Calculated properties

Crystal, Symmetry, Case, Theory, Remark, Result
Cu3HfTa6O19, P63/m, -, r²SCAN, -, V/N 11.9 Å3/atom
MnPd3Te8 (20-1) surface, C2/m, -, r²SCAN, -, energy of adsorption of OH (r²SCAN meta-GGA) 0.89 eV; energy of adsorption of OOH (r²SCAN meta-GGA) 4.40 eV; adsorption energy of OH relative to that of OOH at the r²SCAN level -3.51 eV
VTcSi4 (210) surface, P21/m, -, r²SCAN, -, E_surf 2.23 J/m²
Mg10Ni3O16, C2/m, interstitial Cu, r²SCAN, -, binding energy of a single interstitial Cu atom 1.06 eV; partial atomic volume of a single added Cu atom 2.6 Å^3; change in total magnetization of the cell upon insertion of one Cu atom 1 μB
Ti4Tc4Si7 (310) surface, I4/mmm, -, r²SCAN, -, vacuum work function 4.38 eV
Li2ZnTi21Se42I, R3, "scheme: MBD-FI, parts: layers", HSE06+MBD-FI (on r2SCAN+rVV10's structures), unreliable with an alkali metal, HSE06+MBD-FI exfoliation energy 6.0 meV/Å^2
Ti3CBi, Cmcm, -, r2SCAN+rVV10, -, enthalpy of formation -0.61 eV per atom
BaPa3N3Te, P4/nmm, -, r²SCAN, the magnetic order is undecided, maximum local magnetic moment 0.62 μB; μ_0M 0.00 T; spin polarization ratio at the Fermi energy (absolute value) 0.00 %; magnetic energy difference ΔE = E_other − E_FM (lowest-energy other order) -2 meV per magnetic atom
Ti7V2Sn2C8, P-3m1, -, r²SCAN, -, enthalpy of formation -0.78 eV per atom
V6Rh27Cd17Zn12Ge, Fmm2, -, r²SCAN, -, net spin moment 0.00 Bohr magnetons per atom
PbO2, P4/nmm, -, r²SCAN, -, net spin moment 0.00 Bohr magnetons per atom
Co2Pt5B2, P-3m1, -, LDA, -, mass per unit volume 16.78 g/cm3; energy above the convex hull of competing phases 209 meV/atom; DOS at the Fermi level 0.92 per eV per atom